According to rev-vdW-DF2, Co(iPr-amd)2 adsorbed on Co/Si-terminated CoSi(100) precovered with 5.1 Cl per nm² (1.56 nm² cell, iPr-amd: N,N'-diisopropylacetamidinate) (remark: includes a transfer of charge that depends on the cell, and is probably overstated) has a net QTAIM charge on the adsorbate of 0.52 e, a work function shift upon adsorption of -1.32 eV and a highest harmonic wavenumber of the adsorbate of 3075 cm^-1.

According to rev-vdW-DF2, CH3OH on Ir(211) with 1.6 preadsorbed MeCp ligands per nm² (A = 1.82 nm²) has a net QTAIM charge on the adsorbate of 0.04 e, a work function shift upon adsorption of -0.17 eV and a highest harmonic wavenumber of the adsorbate of 3278 cm^-1.

At the rev-vdW-DF2 level, surface-bound Ru(CH3C(CH)C(CH2)CH3)(CO)3 on RuAl(110) with mixed aluminum–ruthenium termination shows a net QTAIM charge on the adsorbate of -1.95 e, a ΔΦ_ads at an area of 1.77 nm² per adsorbate of -0.02 eV and a highest harmonic wavenumber of the adsorbate of 3064 cm^-1.

According to r2SCAN+rVV10, RuCp2 adsorbed on bare Ru(10-10) (coverage 1.09 per nm², intact) (remark: at best metastable, as a reacted form is lower in r2SCAN+rVV10) has a net atoms-in-molecules (Bader) charge on the adsorbate of -0.04 e and a Δφ upon adsorption of -1.25 eV.